Simulation summary

Within r2SCAN+rVV10, monoclinic AtBiCl₂ (space group C2/m, no. 12) is found to have an electron effective mass m* of 0.55 m_0.

Within r2SCAN+rVV10 shifted to the HSE06 gap, Ba6BiP3 (space group P21/m) is found to have a refractive index for 589 nm light polarised parallel to the b-axis of 3.13, a n at 589 nm along the indicatrix axis 49° from the crystallographic c axis of 3.31 and a RI at 589 nm (vibration direction 32° from a) of 3.76.